Calculated properties

Within r²SCAN+rVV10, Mg3SrBr8 (R-3m) is found to have a shortest Mg–Br bond length of 2.69 angstrom and a shortest Sr–Br bond length of 2.96 angstrom.

Al4Cr2O9 (P-3c1) was studied in r²SCAN+U, where its shortest Al–O bond length equals 1.86 angstrom and its shortest Cr–O bond length equals 1.96 angstrom.

Within r2SCAN meta-GGA, Sc4Ni2Al (P63/mmc) is found to have a shortest Sc–Ni bond length of 2.48 angstrom and a shortest Sc–Al bond length of 2.70 angstrom.

UNi2Sn (Fm-3m) was studied in r2SCAN meta-GGA, where its shortest Ni–Sn bond length equals 2.81 angstrom and its shortest U–Ni bond length equals 2.81 angstrom.

Within r²SCAN+rVV10, SrMgSnCl6 (P42nm) is found to have a shortest Mg–Cl bond length of 2.51 angstrom, a shortest Sn–Cl bond length of 2.82 angstrom and a shortest Sr–Cl bond length of 2.85 angstrom.

Within r²SCAN+U, Na5LiFe2C2O14P2 (Pm) is found to have a shortest C–O bond length of 1.28 angstrom, a shortest P–O bond length of 1.53 angstrom, a shortest Li–O bond length of 1.98 angstrom, a shortest Fe–O bond length of 2.02 angstrom and a shortest Na–O bond length of 2.28 angstrom.

Within r2SCAN meta-GGA, Sn3Au4PdBa2 (P-4m2) is found to have a shortest Au–Sn bond length of 2.73 angstrom, a shortest Pd–Au bond length of 2.77 angstrom and a shortest Ba–Pd bond length of 3.59 angstrom.

Within r²SCAN+rVV10, alpha-CaCl2·4H2O is found to have a shortest O–H bond length of 0.98 angstrom, a shortest H–Cl bond length of 2.14 angstrom and a shortest Ca–O bond length of 2.34 angstrom.

Y2Tl3SbSe6 (C2/m) was studied in r²SCAN+rVV10, where its shortest Sb–Se bond length equals 2.87 angstrom, its shortest Y–Se bond length equals 2.87 angstrom and its shortest Tl–Se bond length equals 3.27 angstrom.

Within r2SCAN meta-GGA, Al3NdPb2O8 (Pn-3m) is found to have a shortest Al–O bond length of 1.74 angstrom, a shortest Pb–O bond length of 2.32 angstrom and a shortest Nd–O bond length of 2.35 angstrom.

Within r2SCAN meta-GGA, GaIn3Ag4Sr2 (P-4m2) is found to have a shortest Ag–In bond length of 2.75 angstrom, a shortest Ag–Ga bond length of 2.76 angstrom and a shortest Sr–Ag bond length of 3.50 angstrom.

Within r²SCAN+U, FeBO3 (Pnma) is found to have a shortest B–O bond length of 1.37 angstrom and a shortest Fe–O bond length of 2.00 angstrom.

Zn6CuV (P4/mmm) was studied in r2SCAN meta-GGA, where its shortest Cu–Zn bond length equals 2.63 angstrom, its closest Zn–Zn contact distance equals 2.63 angstrom and its shortest V–Zn bond length equals 2.70 angstrom.

Within r2SCAN meta-GGA, Cu4YCa2Ge4 (Immm) is found to have a shortest Cu–Ge bond length of 2.49 angstrom, a shortest Y–Ge bond length of 2.96 angstrom and a shortest Ca–Ge bond length of 3.00 angstrom.

Within r²SCAN+rVV10, AgCsSe (Cmcm) is found to have a shortest Ag–Se bond length of 2.48 angstrom and a shortest Cs–Se bond length of 3.56 angstrom.

Within r2SCAN meta-GGA, GaFeNb (P-62m) is found to have a shortest Fe–Ga bond length of 2.52 angstrom and a shortest Nb–Fe bond length of 2.66 angstrom.